1. barium ruthenium tin oxide Ba₂RuSnO₆ [No. 123], uniaxial strain ε = -2% along [100]: DFT-PBE average DOS within approximately ±0.2 eV of the Fermi level 0.298 states/eV per atom, spin polarisation of the electronic states near the Fermi level -65.63 %, highest spin moment of any atom 1.491 Bohr magnetons, strain energy per atom 3.974 meV/atom, tension-positive uniaxial stress -4.543 GPa
2. L12 TaCo₃ [No. 221]: DFT-PBE average DOS within approximately ±0.2 eV of the Fermi level 0.994 states/eV per atom, average electron speed at the Fermi level 2.446 10⁵ m/s
3. In₂SbAl₂As₅ [No. 160], with the lattice vectors of In₂GaAl₂As₅: DFT (LDA) average DOS within approximately ±0.2 eV of the Fermi level 0.288 states/eV per atom
4. strontium hafnium ruthenium oxide Sr₂HfRuO₆ [No. 87], +2.4% [100] uniaxial strain, lateral dimensions fixed: DFT-PBEsol average DOS within approximately ±0.2 eV of the Fermi level 0.274 states/eV per atom, spin polarisation of the electronic states near the Fermi level -92.33 %, highest spin moment of any atom 1.385 Bohr magnetons, strain energy per atom 5.674 meV/atom, tension-positive uniaxial stress 6.268 GPa
5. SiC [P3m1], at 1 GPa: DFT-PBE average DOS within approximately ±0.2 eV of the Fermi level 0.182 states/eV per atom
6. MoB4 [Immm], +2% biaxial strain in the (001) plane: DFT (LDA) average DOS within approximately ±0.2 eV of the Fermi level 0.097 states/eV per atom
7. silver indium tin antimonide Ag₄In₂SnSb [No. 25], under 6 GPa: PBE+D3 average DOS within approximately ±0.2 eV of the Fermi level 0.374 states/eV per atom
8. LaPd2Ga3 [P6/mmm], +1.2% biaxial strain in the (10-10) plane: DFT-PBEsol average DOS within approximately ±0.2 eV of the Fermi level 0.402 states/eV per atom, strain energy per atom 3.501 meV/atom, mean in-plane stress σ∥ (positive = tensile) 2.513 GPa
9. NiInSn₂ intermetallic [No. 187], with the lattice vectors of AuInSn₂: DFT (LDA) (remark: doubtful) average DOS within approximately ±0.2 eV of the Fermi level 0.695 states/eV per atom
10. hcp Ag [No. 194]: SCAN average DOS within approximately ±0.2 eV of the Fermi level 0.268 states/eV per atom, average electron speed at the Fermi level 14.06 10⁵ m/s
11. Fe4SeTe3 [P4mm]: rev-vdW-DF2 average DOS within approximately ±0.2 eV of the Fermi level 0.738 states/eV per atom, spin polarisation of the electronic states near the Fermi level 11.63 %, highest spin moment of any atom 1.956 Bohr magnetons
12. molybdenum rhenium sulfide MoReS₄, 2D sheet, biaxially strained in plane by +3%: r²SCAN+SOC average DOS within approximately ±0.2 eV of the Fermi level 0.378 states/eV per atom
13. AlAg [P4/nmm]: rSCAN average DOS within approximately ±0.2 eV of the Fermi level 0.239 states/eV per atom, average electron speed at the Fermi level 10.18 10⁵ m/s
14. rutile-type WO₂: DFT-PBE average DOS within approximately ±0.2 eV of the Fermi level 0.296 states/eV per atom
15. CuInO2 [P4mm]: PBEsol+U average DOS within approximately ±0.2 eV of the Fermi level 0.224 states/eV per atom, average electron speed at the Fermi level 6.496 10⁵ m/s
16. PdCuNiSn intermetallic [No. 216]: DFT-PBEsol average DOS within approximately ±0.2 eV of the Fermi level 0.493 states/eV per atom, average electron speed at the Fermi level 7.122 10⁵ m/s